DFT results

We ran r2SCAN+rVV10 on SrZrO₃ crystallized in a perovskite lattice (unstressed Pnma phase) (remark: not checked against measurements) and found that its shortest pseudocubic lattice constant is 4.095 Å, its middle pseudocubic lattice constant is 4.103 Å, its longest pseudocubic lattice constant is 4.103 Å, its V/Z is 68.93 Å^3 and its maximum ionic displacement relative to the ideal sites is 0.45 Å.
We ran r2SCAN+rVV10 on SrSnO₃ crystallized in a perovskite lattice (unstressed Pnma phase) (remark: not checked against measurements) and found that its shortest pseudocubic lattice constant is 4.034 Å, its middle pseudocubic lattice constant is 4.039 Å, its longest pseudocubic lattice constant is 4.039 Å, its V/Z is 65.81 Å^3 and its maximum ionic displacement relative to the ideal sites is 0.40 Å.